DFT-r2SCAN predicts that the (101) facet of Ta₂AuAl [I4/mmm, #139] (half a layer of Au termination above Ta) has a surface formation energy of 2.59 J/m².
r²SCAN+U gives the (001) facet of MgV₄O₈ [C2, #5] (V₂O₂ termination above O) a surface formation energy of 0.79 J/m².
DFT-r2SCAN predicts that the (001) facet of K₂SnCl₄·H₂O [Pnma, #62] (2 Cl termination above 2 K) has a surface formation energy of 0.23 J/m².
DFT-r2SCAN predicts that the (201) facet of SrO₂ [Pnma, #62] (O termination above Sr) has a surface formation energy of 0.48 J/m².
DFT-r2SCAN gives the (100) surface of Sc7GeS5 [Cmcm] (ending in Sc7GeS5 over Sc7GeS5) a surface formation energy of 1.32 J/m².
DFT-r2SCAN gives the (010) surface of Ca2HfO4 [Pbam] (ending in O over Ca) a surface formation energy of 1.33 J/m².
r²SCAN+rVV10 predicts that the (011) facet of C₁₆H₁₂NiO₁₂ [P1̄, #2] (O termination above H and CH) has a surface formation energy of 0.29 J/m².
r²SCAN+rVV10 gives the (100) facet of La₆SiP₄ [Cmcm, #63] (La₆SiP₄ termination above La₆SiP₄) a surface formation energy of 1.36 J/m².
DFT-r2SCAN predicts that the (111) surface of Ho2O3 [Ia-3] (ending in 3 O over 3 O and 3 O) has a surface formation energy of 1.13 J/m².
DFT-r2SCAN predicts that the (001) facet of Zr₈O₃N [C2/m, #12] (half a layer of O termination above 2 Zr) has a surface formation energy of 1.81 J/m².
r²SCAN+rVV10 gives the (010) facet of BiS₂ [C2/m, #12] (BiS₂ termination above BiS₂) a surface formation energy of 0.59 J/m².
DFT-r2SCAN gives the (101) facet of Li₂TaO₃ [Immm, #71] (half a layer of TaO termination above LiO) a surface formation energy of 1.00 J/m².
DFT-r2SCAN predicts that the (010) facet of Ba₃P₃N₇ [P2/c, #13] (2 Ba termination above N) has a surface formation energy of 0.60 J/m².
r²SCAN+rVV10 gives the (110) facet of In₂Sn₂S₃ [C2/c, #15] (In termination above S) a surface formation energy of 0.32 J/m².
r²SCAN+U predicts that the (010) facet of double perovskite Y₂NiMnO₆ (O termination above O and Y) has a surface formation energy of 1.63 J/m².
DFT-r2SCAN predicts that the (011) surface of WPt2 [Immm] (ending in Pt over W) has a surface formation energy of 2.92 J/m².
DFT-r2SCAN predicts that the (110) surface of Ru2MnSn [Fm-3m] (ending in Ru2MnSn over Ru2MnSn) has a surface formation energy of 1.98 J/m².
DFT-r2SCAN predicts that the (100) surface of La3GaOS5 [Pnma] (ending in S over Ga) has a surface formation energy of 0.83 J/m².
DFT-r2SCAN gives the (110) facet of Ruddlesden-Popper Ba₂ZrO₄ (half a layer of O termination above Ba₂ZrO₂) a surface formation energy of 0.99 J/m².
DFT-r2SCAN gives the (213̄4) facet of Y₃InO₆ [R3̄, #148] (Y₂O₂ termination above O) a surface formation energy of 1.34 J/m².
DFT-r2SCAN predicts that the (001) facet of Ti₅NbPt₂ [P4̄m2, #115] (half a layer of Ti termination above Ti₂Pt) has a surface formation energy of 2.41 J/m².
r²SCAN+U+rVV10 gives the (001) facet of Co(OH)₂ [C2/m, #12] (H termination above O) a surface formation energy of 0.35 J/m².
DFT-r2SCAN gives the (011̄2) facet of SrZr₄(AsO₄)₆ [R3̄, #148] (As termination above O) a surface formation energy of 1.15 J/m².
DFT-r2SCAN predicts that the (100) facet of DyAgSe₂ [I4₁md, #109] (DyAgSe₂ termination above DyAgSe₂) has a surface formation energy of 0.40 J/m².